Q: What does rev-vdW-DF2 give for the band of the O-H stretch of hydrogen-bonded OH bonded to Si (the 3rd highest in wavenumber of 4 such; one mode per cell) at the reacting site before the step Si-O-H* + HfCl4 → Si-O-HfCl3* + HCl (earlier: SiCl4 binds at O-H and loses Cl as HCl, then H2O replaces the grafted group's Cl with OH, releasing HCl (three times)) on hydroxylated α-cristobalite SiO2(101) (single silanols, 4.9 OH/nm²) (1.6 nm² cell) (remark: such values missed their lab check in r2SCAN+rVV10)?
A: The harmonic frequency ω is 3339 1/cm.